As4O2Se3S (space group Cm) by SevenNet-0+D3(BJ) (machine-learned potential) (remark: doubtful: the cell and its end members may not have kept one structure) -> excess enthalpy over a mechanical mixture of C2/m As2OS2 and C2/m As2OSe2 5.833 meV/atom